Simulation summary

[r2SCAN molecular dynamics] bare Si0.5Ge0.5(100), with buckled dimers (p(2×2)), recoil ejection of Ge from the surface, kick along the outward normal to the Ge atom, which has 3 Ge-Si bonds to the surface and lies 0.05 Å below the highest atom, 1.22 nm² cell at 0 K, one trajectory after a recoil of 8.459 eV: kinetic energy of the Ge along the normal (at 115.92 fs) = 1.31 eV, kinetic energy of the Ge along the normal (at 147.72 fs) = 0.91 eV, kinetic energy of the Ge along the normal (at 179.51 fs) = 0.76 eV